PET-OMat-S (machine-learned potential) run on orthorhombic Mg₂CaS₃ (Immm), (010) face, 10.8 Å film finished: surface energy = 0.3 J m-2
r2SCAN+rVV10 run on orthorhombic Ni₂MgCa₂ (Immm), (100) face, 6.2 Å film finished: surface energy = 1.1 J m-2
LDA run on L12 Sn₃U, (111) face, 10.5 Å film (remark: not the ground state; doubtful: it includes the strain energy of another functional's geometry) finished: surface energy = 1.0 J m-2
AM05 run on MnAg3Se4 (I-42m), (100) surface, 11.7 Å film (remark: doubtful: it includes the strain energy of another functional's geometry) finished: surface energy = 0.1 J m-2
PBEsol run on Cd2GeSe4 (I-42m), (101) surface, 21.0 Å film finished: surface energy = 0.3 J m-2
N12 run on monoclinic Al₂InP₃ (Cc), (010) face, 5.9 Å film (remark: doubtful: it includes the strain energy of another functional's geometry) finished: surface energy = 0.8 J m-2
HSE06 run on monoclinic SnIr₂Sr₂ (C2/c), (010) face, 9.1 Å film (remark: doubtful: it includes the strain energy of another functional's geometry) finished: surface energy = 1.0 J m-2
r2SCAN+rVV10 run on monoclinic ZnMnCr₂F₈ (C2/m), (100) face, 3.4 Å film (remark: not the ground state; doubtful: it includes the strain energy of another functional's geometry) finished: surface energy = 0.8 J m-2
PBEsol run on orthorhombic Fe₂SrNAs (Cmcm), (100) face, 3.9 Å film finished: surface energy = 1.4 J m-2
PBEsol run on monoclinic SnAg₅Se₆ (C2/m), (010) face, 17.3 Å film finished: surface energy = 0.5 J m-2
mBEEF run on SrMgPdSi2 (I-4m2), (100) surface, 4.2 Å film (remark: doubtful: it includes the strain energy of another functional's geometry) finished: surface energy = 0.9 J m-2
PBEsol run on hexagonal NiLaSb (P6₃/mmc), (112̄0) face, 4.4 Å film finished: surface energy = 1.1 J m-2
r2SCAN run on Zr5Ga3 (I4/mcm), (101) surface, 7.2 Å film finished: surface energy = 1.8 J m-2
HSE06 run on tetragonal Cd₂OSe (I4̄2d), (110) face, 7.9 Å film finished: surface energy = 0.5 J m-2
HISS+SOC run on LaPtAuSi2 (P4/nmm), (100) surface, 12.9 Å film (remark: doubtful: it includes the strain energy of another functional's geometry) finished: surface energy = 1.5 J m-2
PBEsol run on BeZnTe2 (P3m1), (11-20) surface, 6.2 Å film finished: surface energy = 0.4 J m-2
PBEsol run on cubic SnInSr₂ (Fm3̄m), (110) face, 8.5 Å film finished: surface energy = 0.6 J m-2
HSEsol run on trigonal Bi₂Na₃K₃ (P3m1), (112̄0) face, 8.4 Å film (remark: doubtful: it includes the strain energy of another functional's geometry) finished: surface energy = 0.3 J m-2
r2SCAN+D3(BJ)-ATM run on tetragonal In₂BaTe₄ (P4/nbm), (100) face, 12.7 Å film finished: surface energy = 0.3 J m-2
rMS-RPBEl run on TaNb2Mo5 (I4/mmm), (100) surface, 4.5 Å film (remark: doubtful: it includes the strain energy of another functional's geometry) finished: surface energy = 2.8 J m-2
SevenNet-l3i5 (machine-learned potential) run on tetragonal Pd₇YSi₂ (I4/mmm), (100) face, 8.0 Å film finished: surface energy = 1.3 J m-2
r2SCAN+D3(BJ)-ATM run on rhombohedral Ga₂InB₂P₅ (R3m), (112̄0) face, 7.3 Å film finished: surface energy = 0.6 J m-2
GAM run on rhombohedral LuKO₂ (R3̄m), (112̄0) face, 8.4 Å film (remark: doubtful: it includes the strain energy of another functional's geometry) finished: surface energy = 1.1 J m-2
PET-OMAD-S (machine-learned potential) run on Sc4AsS3 (I4/mmm), (100) surface, 10.4 Å film finished: surface energy = 0.6 J m-2
EAM (force field) run on rhombohedral Ni₃Pd₃Co (R3m), (112̄0) face, 3.9 Å film finished: surface energy = 1.9 J m-2
LDA run on trigonal IrRbPoO₆ (P312), (112̄0) face, 5.5 Å film (remark: doubtful: it includes the strain energy of another functional's geometry) finished: surface energy = 0.5 J m-2
r2SCAN run on orthorhombic Cu₃GeO₄ (Pmn2₁), (010) face, 10.9 Å film finished: surface energy = 0.4 J m-2
SevenNet-0 (machine-learned potential) run on tetragonal SnHfSr₂O₆ (I4/m), (100) face, 5.7 Å film finished: surface energy = 0.9 J m-2
PET-OMat-S (machine-learned potential) run on V4C3 (R-3m), (10-11) surface, 7.5 Å film finished: surface energy = 3.3 J m-2
HSE06 run on orthorhombic Ag₂Au₆Ge (Cmmm), (010) face, 21.1 Å film (remark: doubtful: it includes the strain energy of another functional's geometry) finished: surface energy = 0.9 J m-2
HSE06 run on orthorhombic WLa₂N₄ (Fddd), (001) face, 6.6 Å film finished: surface energy = 1.0 J m-2
HSE06 run on tetragonal Al₃Fe₄Si (P4/mmm), (110) face, 4.0 Å film (remark: doubtful: it includes the strain energy of another functional's geometry) finished: surface energy = 1.0 J m-2